Simulation summary

ZnAl3 (space group P4/mmm), (110) surface, 6.0-Å-thick slab
functional: r2SCAN+D3(BJ)-ATM
surface formation energy: 1.2 J/m^2

CdZn2Se3 (space group P3m1), (11-20) surface, 8.2-Å-thick slab
functional: Stillinger-Weber (force field)
surface formation energy: 0.9 J/m^2

ZrPd2Si2 (space group Cmc21), (010) surface, 16.8 Å film
functional: HSE06
calculated energy band gap: 0.0 eV

Mg2AgInSe4 (space group Cm), (010) surface, 10.6-Å-thick slab
functional: PBEsol
E_vac − E_CBM: 4.4 eV

Ta4Mo3 (space group P6/mmm)
functional: HSE12s+SOC
volume: 17 Å3/atom

Sn5As4P (space group I4/mmm), (100) surface, 6.0-Å-thick slab
functional: r2SCAN
remark: doubtful: the cell's symmetry or starting geometry may have kept it from a lower structure
nearest-neighbor distance averaged over all atoms: 2.665 Å
film thickness t from the outermost nuclear positions: 4.085 Å
min. internuclear distance: 2.632 Å

Mn3Fe4 (space group R3), Al_Fe (site 2 of 2), substituted fraction x = 1/20
functional: PBEsol
remark: doubtful
substitution energy E_sub: -0.9 eV

In2Ga2AlN5 (space group Cm), C_N (next to 2 Ga and 2 In), substituted fraction x = 1/25
functional: r2SCAN
substitution energy E_sub: 3.3 eV